When Ba2SeS [Pmmn] (at 600 K) is calculated with r2SCAN+rVV10, the 50% thermal conductivity accumulation frequency at 100 nm grain size is 54 cm-1 and the 90% thermal conductivity accumulation frequency at 100 nm grain size is 96 cm-1.
When tetragonal KCoO2 [P4/nmm] (300 K) is calculated with r2SCAN+U, the 50% thermal conductivity accumulation frequency at 100 nm grain size is 92 cm-1 and the 90% thermal conductivity accumulation frequency at 100 nm grain size is 371 cm-1.
When orthorhombic Ca3Te2Se [Immm] (600 K) is calculated with r2SCAN+rVV10, the 50% thermal conductivity accumulation frequency at 100 nm grain size is 64 cm-1 and the 90% thermal conductivity accumulation frequency at 100 nm grain size is 103 cm-1.
When tetragonal manganese dioxide [P4_2/m] (600 K) is calculated with r2SCAN+U, the 50% thermal conductivity accumulation frequency at 100 nm grain size is 157 cm-1 and the 90% thermal conductivity accumulation frequency at 100 nm grain size is 336 cm-1.
We ran DFT (r2SCAN) on Y2Ti2O5Se2 [I4/mmm] (at 600 K) and found that its 50% thermal conductivity accumulation frequency at 100 nm grain size is 102 cm-1 and its 90% thermal conductivity accumulation frequency at 100 nm grain size is 352 cm-1.
We ran DFT (r2SCAN) on SrCu3Sn4O12 [Im-3] (at 600 K) and found that its 50% thermal conductivity accumulation frequency at 100 nm grain size is 90 cm-1 and its 90% thermal conductivity accumulation frequency at 100 nm grain size is 236 cm-1.
When Sr2Fe3O3Se2 [Pbam] (at 300 K) is calculated with DFT (r2SCAN), the 50% thermal conductivity accumulation frequency at 100 nm grain size is 76 cm-1 and the 90% thermal conductivity accumulation frequency at 100 nm grain size is 232 cm-1.
We ran DFT (r2SCAN) on Ba3(AsO4)2 [R-3m] (at 300 K) and found that its 50% thermal conductivity accumulation frequency at 100 nm grain size is 65 cm-1 and its 90% thermal conductivity accumulation frequency at 100 nm grain size is 355 cm-1.
We ran r2SCAN+rVV10 on tetragonal AgCuHgSnTe4 [I-4] (300 K) and found that its 50% thermal conductivity accumulation frequency at 100 nm grain size is 25 cm-1 and its 90% thermal conductivity accumulation frequency at 100 nm grain size is 71 cm-1.
When rhombohedral yttrium borate [R-3c] (300 K) is calculated with DFT (r2SCAN), the 50% thermal conductivity accumulation frequency at 100 nm grain size is 99 cm-1 and the 90% thermal conductivity accumulation frequency at 100 nm grain size is 212 cm-1.
We ran DFT (r2SCAN) on Zn2SiO4 [I-42d] (at 600 K) and found that its 50% thermal conductivity accumulation frequency at 100 nm grain size is 73 cm-1 and its 90% thermal conductivity accumulation frequency at 100 nm grain size is 191 cm-1.
When cubic barium yttrium oxide [Fd-3m] (600 K) is calculated with DFT (r2SCAN), the 50% thermal conductivity accumulation frequency at 100 nm grain size is 66 cm-1 and the 90% thermal conductivity accumulation frequency at 100 nm grain size is 171 cm-1.
We ran DFT (r2SCAN) on orthorhombic lithium metagermanate [Cmc2_1] (600 K) and found that its 50% thermal conductivity accumulation frequency at 100 nm grain size is 97 cm-1 and its 90% thermal conductivity accumulation frequency at 100 nm grain size is 307 cm-1.
When orthorhombic Ba2YInSe5 [Cmc2_1] (300 K) is calculated with r2SCAN+rVV10, the 50% thermal conductivity accumulation frequency at 100 nm grain size is 45 cm-1 and the 90% thermal conductivity accumulation frequency at 100 nm grain size is 104 cm-1.
When tetragonal SrCa2BiN [P4/mmm] (300 K) is calculated with r2SCAN+rVV10, the 50% thermal conductivity accumulation frequency at 100 nm grain size is 100 cm-1 and the 90% thermal conductivity accumulation frequency at 100 nm grain size is 293 cm-1.
We ran DFT (r2SCAN) on BaMg2V2O8 [I41/acd] (at 600 K) and found that its 50% thermal conductivity accumulation frequency at 100 nm grain size is 63 cm-1 and its 90% thermal conductivity accumulation frequency at 100 nm grain size is 311 cm-1.
When orthorhombic SrDy2S4 [Pnma] (600 K) is calculated with DFT (r2SCAN), the 50% thermal conductivity accumulation frequency at 100 nm grain size is 49 cm-1 and the 90% thermal conductivity accumulation frequency at 100 nm grain size is 114 cm-1.
When tetragonal thorium nitride chloride [P4/nmm] (600 K) is calculated with DFT (r2SCAN), the 50% thermal conductivity accumulation frequency at 100 nm grain size is 125 cm-1 and the 90% thermal conductivity accumulation frequency at 100 nm grain size is 467 cm-1.
When orthorhombic Al4VO7 [Cmcm] (600 K) is calculated with r2SCAN+U, the 50% thermal conductivity accumulation frequency at 100 nm grain size is 117 cm-1 and the 90% thermal conductivity accumulation frequency at 100 nm grain size is 431 cm-1.
When half-Heusler ScNiBi (600 K) is calculated with DFT (r2SCAN), the 50% thermal conductivity accumulation frequency at 100 nm grain size is 70 cm-1 and the 90% thermal conductivity accumulation frequency at 100 nm grain size is 102 cm-1.
We ran DFT (r2SCAN) on orthorhombic Gd3AlO6 [Cmc2_1] (600 K) and found that its 50% thermal conductivity accumulation frequency at 100 nm grain size is 60 cm-1 and its 90% thermal conductivity accumulation frequency at 100 nm grain size is 328 cm-1.
We ran DFT (r2SCAN) on CsPb [I41/acd] (at 300 K) and found that its 50% thermal conductivity accumulation frequency at 100 nm grain size is 13 cm-1 and its 90% thermal conductivity accumulation frequency at 100 nm grain size is 30 cm-1.
We ran r2SCAN+U on trigonal BiCrTeO6 [P-31c] (600 K) and found that its 50% thermal conductivity accumulation frequency at 100 nm grain size is 89 cm-1 and its 90% thermal conductivity accumulation frequency at 100 nm grain size is 364 cm-1.
We ran DFT (r2SCAN) on montebrasite (LiAl(PO4)(OH)) (300 K) and found that its 50% thermal conductivity accumulation frequency at 100 nm grain size is 125 cm-1 and its 90% thermal conductivity accumulation frequency at 100 nm grain size is 301 cm-1.
When rhombohedral RbEuO2 [R-3m] (600 K) is calculated with DFT (r2SCAN), the 50% thermal conductivity accumulation frequency at 100 nm grain size is 84 cm-1 and the 90% thermal conductivity accumulation frequency at 100 nm grain size is 174 cm-1.
We ran DFT (r2SCAN) on monoclinic K3NpO4(O2) [P2_1/c] (300 K) and found that its 50% thermal conductivity accumulation frequency at 100 nm grain size is 50 cm-1 and its 90% thermal conductivity accumulation frequency at 100 nm grain size is 557 cm-1.
We ran DFT (r2SCAN) on monoclinic LaEr3S6 [P2_1/m] (600 K) and found that its 50% thermal conductivity accumulation frequency at 100 nm grain size is 53 cm-1 and its 90% thermal conductivity accumulation frequency at 100 nm grain size is 111 cm-1.
When triclinic CuTaO3F [P-1] (600 K) is calculated with DFT (r2SCAN), the 50% thermal conductivity accumulation frequency at 100 nm grain size is 72 cm-1 and the 90% thermal conductivity accumulation frequency at 100 nm grain size is 332 cm-1.
We ran DFT (r2SCAN) on monoclinic YTiO3F [C2/m] (600 K) and found that its 50% thermal conductivity accumulation frequency at 100 nm grain size is 80 cm-1 and its 90% thermal conductivity accumulation frequency at 100 nm grain size is 466 cm-1.
When orthorhombic Cu3NbSe2S2 [Cmm2] (300 K) is calculated with DFT (r2SCAN), the 50% thermal conductivity accumulation frequency at 100 nm grain size is 48 cm-1 and the 90% thermal conductivity accumulation frequency at 100 nm grain size is 71 cm-1.
We ran DFT (r2SCAN) on Ba3MgRu2O9 [P-3m1] (at 300 K) and found that its 50% thermal conductivity accumulation frequency at 100 nm grain size is 82 cm-1 and its 90% thermal conductivity accumulation frequency at 100 nm grain size is 237 cm-1.
When monoclinic Ag2CuFeO4 [P2/m] (300 K) is calculated with r2SCAN+U, the 50% thermal conductivity accumulation frequency at 100 nm grain size is 116 cm-1 and the 90% thermal conductivity accumulation frequency at 100 nm grain size is 239 cm-1.